| crystal | symmetry | observed | functional | result |
|---|---|---|---|---|
| GaZr₂ | P6̄2m, hexagonal | - | r2SCAN | electrons per atom (filled shells, Zr 4d) 3.0; band centre from the Fermi level (filled shells, Zr 4d) -1.25 eV; electrons per atom (filled shells, Ga 4s) 1.2; band centre from the Fermi level (filled shells, Ga 4s) -6.38 eV; electrons per atom (filled shells, Ga 4p) 2.5; band centre from the Fermi level (filled shells, Ga 4p) -1.80 eV |
| Bi₄O₅I₂ | P2₁, monoclinic | - | r2SCAN | hole mass (along b) 1.7 m_e; hole mass (at 4° from [101]) 9.1 m_e |
| GaPt₇Ca₂P₃ | I4̄m2, tetragonal | - | r2SCAN | energy of formation -0.93 eV per atom |
| AuI | P4₂/ncm, tetragonal | cohesive energy 501 kJ/mol (heats of formation), density 8.25 g/cm³ (tetragonal), formation enthalpy 0.2 kcal/mol, or 0.0043 eV/atom (298 K) | r2SCAN+rVV10 | energy above hull 4 meV/atom; cohesive energy 2.66 eV/atom; density 8.43 g/cm³; formation energy with spin-orbit coupling 0.005 eV/atom |
| Zn₃Fe₅ | Cmmm, orthorhombic | - | r2SCAN | interband ε2 (3 eV) 11; interband ε2 (5 eV) 6.2 |
| tetragonal HfSrO₃ | - | - | r2SCAN shifted to the HSE06 gap | onset of direct absorption at 1 per μm 5.88 eV; computed onset above band gap 0.16 eV; onset of direct absorption at 10 per μm 6.31 eV; direct absorption at 589 nm 0.00 per μm; efficiency of an ideal solar cell 0.5 μm thick by direct absorption 0.0 % |
| CoNiAgF₆ | C2/c, monoclinic | - | r2SCAN+U | bulk over shear modulus 3.18; longitudinal sound speed 4.07 km/s; transverse sound speed 1.92 km/s; mean sound speed 2.16 km/s; Debye temperature 271 K; minimum lattice thermal conductivity 0.79 W/(m K) |
| GaCoDy | Pnma, orthorhombic | - | r2SCAN | states at the Fermi level 0.61 per eV per atom |
| Ruddlesden-Popper Co₃Nd₄O₁₀ | P2₁/c, monoclinic | - | r2SCAN+U | electrons per atom (filled shells, Nd 5d) 1.2; band centre from the Fermi level (filled shells, Nd 5d) -3.94 eV; electrons per atom (filled shells, Co 3d) 7.1; band centre from the Fermi level (filled shells, Co 3d) -3.71 eV; electrons per atom (filled shells, O 2p) 5.0; band centre from the Fermi level (filled shells, O 2p) -3.52 eV |
| AlGa₂Te₃ | C2/m, monoclinic | - | r2SCAN+rVV10 | electrons per atom (filled shells, Te 5p) 4.2; band centre from the valence band top (filled shells, Te 5p) -2.77 eV |
| MgGe₂O₅ | P1̄, triclinic | - | r2SCAN shifted to the HSE06 gap | onset of direct absorption at 1 per μm 5.06 eV; computed onset above band gap 0.40 eV; onset of direct absorption at 10 per μm 5.97 eV; direct absorption at 589 nm 0.00 per μm; efficiency of an ideal solar cell 0.5 μm thick by direct absorption 0.0 % |
| FeHgF₆ | P1̄, triclinic | - | r2SCAN+U | sizes of spin moments (with spin-orbit coupling, Fe) 3.32 μB |
| Ti₂YSi₂ | I4/mmm, tetragonal | - | r2SCAN | field gradient Vzz (Y) -6.40 ×10²¹ V/m²; field gradient's asymmetry (Y) 0.11; field gradient Vzz (Ti) -0.25 ×10²¹ V/m²; field gradient's asymmetry (Ti) 0.59; quadrupole coupling size (Ti) 1.52 MHz; highest NQR line (Ti) 0.315 MHz |
| CuCsF₆ | R3̄m, rhombohedral | - | r2SCAN | distance to the next valence band 0.00 eV |
| Ir₅Mg₃B₂ | P4/mbm, tetragonal | - | r2SCAN | states at the Fermi level per eV per atom of its element (Ir 5d) 0.36; states at the Fermi level per eV per atom of its element (B 2p) 0.18 |
| Sr2Pd3AgZn4 | P-4m2 | - | r2SCAN | colour CIELAB (L*) 86; colour CIELAB (a*) -2; colour CIELAB (b*) 12; colour CIELAB (C*) 12 |
| Au₃AgBa₈ | R3̄m, rhombohedral | - | r2SCAN+rVV10 | energy of formation -0.40 eV per atom |
| UAuRbSe₃ | Cmcm, orthorhombic | - | r2SCAN+rVV10 | volume 28.0 Å³ per atom |
| Cu3(TeO3)2Cl2 | C2/m | - | r2SCAN+U+rVV10 | energy above hull 21 meV/atom; density 4.73 g/cm³; formation energy with spin-orbit coupling -0.954 eV/atom |
| La4RhPtTe2 | P2/m | - | r2SCAN+rVV10 | absorption of a small sphere in water (400 to 700 nm) 10 μm²/μm³; absorption of a small sphere in water (700 to 1350 nm) 11 μm²/μm³ |
| Bi3Te4O10Cl5 | C2/m | - | r2SCAN+rVV10 | hydrostatic bulk modulus 49.4 GPa |
| CaRh3Ge6 | Cmcm | - | r2SCAN | colour CIELAB (L*) 75; colour CIELAB (a*) 2; colour CIELAB (b*) 0.00; colour CIELAB (C*) 2 |
| Sn₃Sc₇C₂ | Cmmm, orthorhombic | - | r2SCAN | states at the Fermi level per eV per atom of its element (Sc 3d) 0.64; states at the Fermi level per eV per atom of its element (Sn 5s) 0.010; states at the Fermi level per eV per atom of its element (Sn 5p) 0.072; states at the Fermi level per eV per atom of its element (C 2p) 0.028 |
| Bi₂PtPd₉ | P4/mmm, tetragonal | - | r2SCAN | states at the Fermi level per eV per atom of its element (Pd 4d) 0.56; states at the Fermi level per eV per atom of its element (Pt 5d) 1.31; states at the Fermi level per eV per atom of its element (Bi 6s) 0.067; states at the Fermi level per eV per atom of its element (Bi 6p) 0.26 |